Relaxed structures from a DFT study of these cases, among others:
- the reaction HCl(g) → HCl(surface, split or whole) on Si(100)-(2×1), with one H on each dimer atom, after adsorbing 0.8 HCl per nm²
- the removal of one surface atom as SiH2(g) on Si(100)-(2×1), with one H on each dimer atom, after adsorbing 0.8 HCl per nm²
- the removal of one surface atom as SiH(g) on Si(100)-(2×1), with one H on each dimer atom
- the reaction HCl(g) → HCl(surface, split or whole) on Si(100)-(2×1), with one H on each dimer atom, after adsorbing 1.7 HCl per nm²
- the removal of one surface atom as SiH2(g) on Si(100)-(2×1), with one H on each dimer atom, after adsorbing 1.7 HCl per nm²
- the removal of one surface atom as SiCl2(g) on Si(100)-(2×1), with one H on each dimer atom, after adsorbing 1.7 HCl per nm²
- the reaction HCl(g) → HCl(surface, split or whole) on Si(100)-(2×1), with one H on each dimer atom, after adsorbing 2.5 HCl per nm²
- the removal of one surface atom as SiHCl2(g) on Si(100)-(2×1), with one H on each dimer atom, after adsorbing 2.5 HCl per nm²

They can include metastable forms and reference structures, such as a clean host or a free molecule. Learned potentials proposed many of the starting structures, and made any amorphous part.

The surface at one coverage (1 Cl, 25 H and 56 Si atoms), relaxed in r2SCAN+rVV10 with the first 32 atoms held:
82
Lattice="10.8715 0 0 0 10.8715 0 0 0 30" pbc="T T F"
H 0.806 0.806 2.006
H 6.239 0.804 2
H 1.912 1.912 2.006
H 7.35 1.914 2
H 3.524 3.524 2.006
H 8.957 3.522 2
H 4.63 4.63 2.006
H 10.068 4.632 2
H 0.804 6.239 2
H 6.242 6.242 2.006
H 7.348 7.348 2.006
H 1.914 7.35 2
H 3.522 8.957 2
H 8.959 8.959 2.006
H 4.632 10.068 2
H 10.066 10.066 2.006
Si 0 0 2.928
Si 5.436 0 2.928
Si 2.718 2.718 2.928
Si 8.154 2.718 2.928
Si 0 5.436 2.928
Si 5.436 5.436 2.928
Si 2.718 8.154 2.928
Si 8.154 8.154 2.928
Si 4.077 1.359 4.287
Si 9.513 1.359 4.287
Si 1.359 4.077 4.287
Si 6.795 4.077 4.287
Si 4.077 6.795 4.287
Si 9.513 6.795 4.287
Si 1.359 9.513 4.287
Si 6.795 9.513 4.287
Si 8.149 0.017 5.644
Si 5.439 2.703 5.644
Si 10.846 2.743 5.645
Si 2.702 5.44 5.645
Si 8.176 5.415 5.641
Si 0.018 8.148 5.644
Si 5.413 8.177 5.642
Si 2.742 10.847 5.644
Si 1.359 1.36 6.916
Si 6.794 6.795 6.915
Si 6.794 1.36 7.039
Si 4.05 4.051 6.964
Si 1.36 6.793 7.043
Si 9.54 9.538 6.959
Si 9.51 4.082 7.082
Si 4.077 9.51 7.081
Si 5.433 5.433 8.231
Si 8.162 8.156 8.229
Si 0.044 0.036 8.296
Si 2.676 2.675 8.301
Si 5.46 0.011 8.447
Si 8.121 2.716 8.446
Si 0.009 5.462 8.453
Si 2.712 8.123 8.452
Si 9.551 1.323 9.718
Si 4.041 1.405 9.734
Si 1.403 4.037 9.735
Si 6.715 4.152 9.72
Si 4.152 6.715 9.719
Si 9.441 6.871 9.719
Si 6.862 9.434 9.706
Si 1.318 9.547 9.733
Si 3.225 4.929 10.946
Si 7.647 5.944 10.934
Si 5.945 7.644 10.934
Si 10.37 8.654 10.944
Si 8.659 10.364 10.909
Si 4.934 3.222 10.95
Si 10.775 2.809 11.066
Si 2.813 10.778 11.063
H 9.796 3.783 11.633
H 3.787 9.804 11.639
H 2.137 0.579 12.202
H 0.568 2.133 12.208
H 5.316 2.858 12.346
H 2.861 5.312 12.342
H 8.012 5.579 12.333
H 5.581 8.017 12.331
H 10.705 8.3 12.354
Cl 8.11 0.026 12.847

The surface at one coverage (2 Cl, 26 H and 56 Si atoms), relaxed in r2SCAN+rVV10 with the first 32 atoms held:
84
Lattice="10.8715 0 0 0 10.8715 0 0 0 30" pbc="T T F"
H 0.806 0.806 2.006
H 6.239 0.804 2
H 1.912 1.912 2.006
H 7.35 1.914 2
H 3.524 3.524 2.006
H 8.957 3.522 2
H 4.63 4.63 2.006
H 10.068 4.632 2
H 0.804 6.239 2
H 6.242 6.242 2.006
H 7.348 7.348 2.006
H 1.914 7.35 2
H 3.522 8.957 2
H 8.959 8.959 2.006
H 4.632 10.068 2
H 10.066 10.066 2.006
Si 0 0 2.928
Si 5.436 0 2.928
Si 2.718 2.718 2.928
Si 8.154 2.718 2.928
Si 0 5.436 2.928
Si 5.436 5.436 2.928
Si 2.718 8.154 2.928
Si 8.154 8.154 2.928
Si 4.077 1.359 4.287
Si 9.513 1.359 4.287
Si 1.359 4.077 4.287
Si 6.795 4.077 4.287
Si 4.077 6.795 4.287
Si 9.513 6.795 4.287
Si 1.359 9.513 4.287
Si 6.795 9.513 4.287
Si 8.15 0.017 5.648
Si 5.44 2.701 5.643
Si 10.856 2.723 5.647
Si 2.701 5.44 5.643
Si 8.167 5.431 5.641
Si 0.017 8.15 5.648
Si 5.431 8.167 5.641
Si 2.723 10.856 5.647
Si 1.333 1.333 6.973
Si 6.793 1.361 7.041
Si 4.05 4.049 6.962
Si 9.51 4.08 7.036
Si 1.361 6.793 7.041
Si 6.817 6.817 6.963
Si 4.08 9.51 7.036
Si 9.544 9.544 6.973
Si 5.43 5.43 8.243
Si 2.678 2.677 8.313
Si 8.195 8.195 8.299
Si 0.004 0.004 8.387
Si 8.136 2.74 8.415
Si 10.864 5.44 8.417
Si 2.74 8.136 8.415
Si 5.44 10.863 8.417
Si 4.045 1.385 9.729
Si 9.511 1.368 9.747
Si 1.385 4.045 9.729
Si 6.735 4.152 9.717
Si 4.153 6.735 9.717
Si 9.462 6.832 9.726
Si 1.368 9.511 9.747
Si 6.832 9.462 9.727
Si 4.934 3.223 10.913
Si 3.222 4.934 10.913
Si 7.647 5.942 10.948
Si 5.942 7.646 10.948
Si 8.039 0.096 11.06
Si 10.765 2.84 11.083
Si 0.091 8.044 11.061
Si 2.841 10.764 11.083
H 7.043 1.043 11.633
H 1.033 7.053 11.649
H 9.814 3.832 11.666
H 3.833 9.813 11.664
H 2.146 0.564 12.211
H 0.566 2.144 12.209
H 10.294 8.745 12.187
H 8.73 10.308 12.197
H 8.001 5.569 12.347
H 5.569 8 12.347
Cl 5.354 2.818 12.907
Cl 2.815 5.357 12.906

The surface at one coverage (3 Cl, 27 H and 56 Si atoms), relaxed in r2SCAN+rVV10 with the first 32 atoms held:
86
Lattice="10.8715 0 0 0 10.8715 0 0 0 30" pbc="T T F"
H 0.806 0.806 2.006
H 6.239 0.804 2
H 1.912 1.912 2.006
H 7.35 1.914 2
H 3.524 3.524 2.006
H 8.957 3.522 2
H 4.63 4.63 2.006
H 10.068 4.632 2
H 0.804 6.239 2
H 6.242 6.242 2.006
H 7.348 7.348 2.006
H 1.914 7.35 2
H 3.522 8.957 2
H 8.959 8.959 2.006
H 4.632 10.068 2
H 10.066 10.066 2.006
Si 0 0 2.928
Si 5.436 0 2.928
Si 2.718 2.718 2.928
Si 8.154 2.718 2.928
Si 0 5.436 2.928
Si 5.436 5.436 2.928
Si 2.718 8.154 2.928
Si 8.154 8.154 2.928
Si 4.077 1.359 4.287
Si 9.513 1.359 4.287
Si 1.359 4.077 4.287
Si 6.795 4.077 4.287
Si 4.077 6.795 4.287
Si 9.513 6.795 4.287
Si 1.359 9.513 4.287
Si 6.795 9.513 4.287
Si 8.145 0.022 5.645
Si 10.864 2.736 5.646
Si 2.707 5.432 5.65
Si 8.16 5.417 5.64
Si 0.014 8.153 5.641
Si 5.419 8.159 5.639
Si 2.735 10.865 5.648
Si 5.442 2.701 5.651
Si 1.383 1.387 6.964
Si 4.051 4.039 6.984
Si 9.509 4.077 7.045
Si 1.36 6.795 7.029
Si 6.768 6.768 6.951
Si 4.081 9.508 7.043
Si 9.537 9.546 6.959
Si 6.796 1.364 7.053
Si 8.152 8.155 8.221
Si 0.045 0.045 8.306
Si 5.406 5.391 8.302
Si 2.708 2.703 8.387
Si 8.159 2.719 8.44
Si 10.848 5.473 8.41
Si 2.714 8.144 8.415
Si 5.454 10.851 8.425
Si 4.006 1.275 9.749
Si 9.569 1.329 9.742
Si 1.345 4.086 9.729
Si 6.828 4.188 9.729
Si 4.141 6.767 9.722
Si 9.444 6.891 9.703
Si 6.866 9.434 9.699
Si 1.3 9.527 9.719
H 4.804 2.099 10.682
H 6.032 3.404 10.701
Si 7.687 5.991 10.948
Si 5.954 7.66 10.949
Si 10.366 8.652 10.933
Si 8.662 10.359 10.911
Si 2.681 5.499 11.044
Si 10.789 2.819 11.092
Si 2.785 10.678 11.089
H 3.74 9.673 11.643
H 9.809 3.745 11.731
H 1.798 6.425 11.809
H 2.13 0.49 12.232
H 0.689 2.145 12.163
H 8.06 5.621 12.343
H 5.59 8.037 12.345
H 10.711 8.283 12.337
Cl 3.728 4.391 12.458
Cl 6.476 1.358 13.034
Si 7.997 10.842 13.087
H 7.49 9.676 13.842
Cl 9.566 0.746 14.166

A gas (2 Cl, 1 H and 1 Si atoms, net moment 1 μB), relaxed in r2SCAN+rVV10:
4
pbc="F F F"
Si 0.182 -0.017 -0.461
H 1.493 0.007 0.236
Cl -0.836 1.684 0.051
Cl -0.84 -1.674 0.174

The surface at one coverage (4 Cl, 28 H and 56 Si atoms), relaxed in r2SCAN+rVV10 with the first 32 atoms held:
88
Lattice="10.8715 0 0 0 10.8715 0 0 0 30" pbc="T T F"
H 0.806 0.806 2.006
H 6.239 0.804 2
H 1.912 1.912 2.006
H 7.35 1.914 2
H 3.524 3.524 2.006
H 8.957 3.522 2
H 4.63 4.63 2.006
H 10.068 4.632 2
H 0.804 6.239 2
H 6.242 6.242 2.006
H 7.348 7.348 2.006
H 1.914 7.35 2
H 3.522 8.957 2
H 8.959 8.959 2.006
H 4.632 10.068 2
H 10.066 10.066 2.006
Si 0 0 2.928
Si 5.436 0 2.928
Si 2.718 2.718 2.928
Si 8.154 2.718 2.928
Si 0 5.436 2.928
Si 5.436 5.436 2.928
Si 2.718 8.154 2.928
Si 8.154 8.154 2.928
Si 4.077 1.359 4.287
Si 9.513 1.359 4.287
Si 1.359 4.077 4.287
Si 6.795 4.077 4.287
Si 4.077 6.795 4.287
Si 9.513 6.795 4.287
Si 1.359 9.513 4.287
Si 6.795 9.513 4.287
Si 8.156 -0.001 5.644
Si 5.438 2.712 5.643
Si 10.845 2.729 5.643
Si 2.721 5.433 5.637
Si 8.163 5.439 5.648
Si 5.436 8.166 5.648
Si 2.724 10.852 5.644
Si 0.007 8.151 5.651
Si 1.322 1.331 6.952
Si 6.794 1.35 7.007
Si 4.075 4.074 6.989
Si 9.502 4.085 7.04
Si 1.377 6.79 7.007
Si 6.823 6.827 6.988
Si 4.081 9.508 7.04
Si 9.518 9.516 7.003
Si 2.66 2.685 8.277
Si 5.458 5.467 8.302
Si 5.426 0.028 8.4
Si 10.868 0.001 8.369
Si 8.114 2.719 8.388
Si 0.022 5.45 8.381
Si 2.727 8.129 8.403
Si 8.162 8.189 8.382
Si 4.009 1.412 9.698
Si 9.494 1.36 9.716
Si 6.666 4.038 9.711
Si 1.399 4.058 9.7
Si 4.101 6.732 9.745
Si 9.583 6.871 9.714
Si 1.37 9.525 9.726
Si 6.791 9.536 9.762
H 8.781 6.031 10.63
H 7.485 4.804 10.676
Si 4.875 3.184 10.949
Si 0.038 2.69 11.023
Si 3.2 4.914 10.953
Si 5.708 7.87 11.029
Si 2.911 10.709 11.009
Si 8.031 0.151 11.09
Si 0.178 8.056 11.076
H 6.779 6.854 11.261
H 3.984 9.71 11.282
H 1.139 7.062 11.63
H 7.085 1.152 11.655
H 0.885 1.809 11.868
H 10.369 8.729 12.213
H 8.729 10.346 12.213
H 2.418 0.314 12.325
H 5.253 2.815 12.343
Cl 9.808 3.836 12.361
H 2.819 5.256 12.352
Si 5.129 8.356 13.252
Cl 3.142 8.098 13.691
Cl 5.633 10.264 13.812
Cl 6.176 7.062 14.447

The surface at one coverage (6 Cl, 30 H and 56 Si atoms), relaxed in r2SCAN+rVV10 with the first 32 atoms held:
92
Lattice="10.8715 0 0 0 10.8715 0 0 0 30" pbc="T T F"
H 0.806 0.806 2.006
H 6.239 0.804 2
H 1.912 1.912 2.006
H 7.35 1.914 2
H 3.524 3.524 2.006
H 8.957 3.522 2
H 4.63 4.63 2.006
H 10.068 4.632 2
H 0.804 6.239 2
H 6.242 6.242 2.006
H 7.348 7.348 2.006
H 1.914 7.35 2
H 3.522 8.957 2
H 8.959 8.959 2.006
H 4.632 10.068 2
H 10.066 10.066 2.006
Si 0 0 2.928
Si 5.436 0 2.928
Si 2.718 2.718 2.928
Si 8.154 2.718 2.928
Si 0 5.436 2.928
Si 5.436 5.436 2.928
Si 2.718 8.154 2.928
Si 8.154 8.154 2.928
Si 4.077 1.359 4.287
Si 9.513 1.359 4.287
Si 1.359 4.077 4.287
Si 6.795 4.077 4.287
Si 4.077 6.795 4.287
Si 9.513 6.795 4.287
Si 1.359 9.513 4.287
Si 6.795 9.513 4.287
Si 2.714 0.005 5.649
Si 0.021 2.697 5.61
Si 8.146 5.436 5.64
Si 0.004 8.155 5.649
Si 5.413 8.178 5.611
Si 8.148 0.006 5.673
Si 5.436 2.715 5.655
Si 2.725 5.429 5.671
Si 9.537 4.036 6.936
Si 6.751 6.827 6.946
Si 1.361 1.37 7.01
Si 6.79 1.384 7.049
Si 4.102 4.069 7.045
Si 1.348 6.793 7.022
Si 4.079 9.52 6.999
Si 9.516 9.499 7.024
Si 10.835 5.397 8.33
Si 8.135 8.107 8.341
Si 0.006 0.008 8.366
Si 2.717 2.714 8.396
Si 8.196 2.753 8.379
Si 5.493 5.447 8.374
Si 2.748 8.139 8.359
Si 5.431 10.863 8.385
Si 7.323 4.58 9.613
Si 9.033 6.296 9.556
Si 4.043 1.319 9.747
Si 9.531 1.367 9.749
Si 1.317 4.071 9.723
Si 4.111 6.779 9.738
Si 1.369 9.499 9.676
Si 6.795 9.46 9.707
H 0.436 8.624 10.441
H 4.899 2.205 10.596
Si 8.017 0.091 11.018
Si 2.461 5.675 10.996
H 9.399 6.665 10.957
Si 2.629 0.003 11.091
Si 10.658 2.931 11.085
Si 5.587 8.003 11.079
H 1.442 6.739 11.259
H 6.967 1.03 11.511
H 9.634 3.939 11.494
H 6.601 7.057 11.623
H 1.698 0.884 11.835
Si 6.763 4.308 11.882
H 5.353 4.75 12.012
H 3.403 10.098 12.091
H 4.918 8.668 12.218
H 0.392 2.391 12.321
H 6.867 2.913 12.368
H 7.622 5.177 12.725
Cl 10.448 9.025 13.106
Si 8.805 10.242 13.1
Si 2.76 4.973 13.206
Cl 3.387 3.036 13.438
Cl 0.897 5.102 14.057
Cl 7.315 9.247 14.093
Cl 9.264 1.046 14.186
Cl 4.008 6.2 14.269
